Q: What does r2SCAN+rVV10 give for the band of the N-H stretch of hydrogen-bonded NH bonded to two Si (2 modes per cell) at the reacting site after the step N-H* + SiMe2(NMe2)2 → N-SiMe(NMe2)2* + CH4 on β-Si3N4(0001) with 6.0 NH2 and 6.0 NH per nm² (1.5 nm² cell) (remark: such values missed their lab check in r2SCAN+rVV10; the product may have lower forms; rough for a hydrogen-bonded group)?
A: The fundamental frequency in the Morse oscillator model is 3147 cm-1.

Q: What does r2SCAN+rVV10 give for the band of the O-H stretch of hydrogen-bonded OH bonded to Si (2 modes per cell) at the reacting site before the step Hf-O-H* + HfCl4 → Hf-O-HfCl3* + HCl (earlier: HfCl4 binds at O-H and loses Cl as HCl, then H2O replaces the grafted group's Cl with OH, releasing HCl (three times)) on low-cristobalite SiO2(101) (single-silanol coverage: 4.9 nm⁻²) (1.6 nm² supercell) (remark: such values missed their lab check in r2SCAN+rVV10; rough for a hydrogen-bonded group)?
A: The fundamental frequency in the Morse oscillator model is 3072 cm-1.